BEEF-vdW on rescaled rev-vdW-DF2 geometries predicts that the Sc-terminated ScSi(010) slab with Hf substituted at one Sc site 4.8 Å below the surface (axes labelled so that c < a < b) (remark: the same calculation in rev-vdW-DF2 missed its lab check on pure metals; run without spin, though it may be magnetic) has a Hf-for-Sc substitution energy vs. solid hafnium and scandium of 0.10 eV.